formula  symmetry  system  functional  result
trigonal Sn$_{3}$SSe$_{2}$(10-10) surface  P-3m1, no. 164  3.6 Å thick  DFT-PBEsol  average distance from each atom to its closest neighbor 2.646 Å; slab thickness between the outermost nuclei 3.145 Å; shortest interatomic distance 2.573 Å
wolframite-type ScTaO4  P2/c  (001) surface, 7.7 Å film  DFT-PBE  average distance from each atom to its closest neighbor 1.936 Å; slab thickness between the outermost nuclei 6.804 Å; shortest interatomic distance 1.856 Å
SiGe5C6  P31m  (10-10) surface, 4.8 Å film  DFT-PBEsol  average distance from each atom to its closest neighbor 1.694 Å; slab thickness between the outermost nuclei 3.578 Å; shortest interatomic distance 1.340 Å
monoclinic InS  C2/m, no. 12  2D sheet, 2 layers thick  PBE+D3(BJ)  average distance from each atom to its closest neighbor 2.552 Å; vertical height h between the lowest and highest atoms 7.391 Å; average interlayer spacing 4.349 Å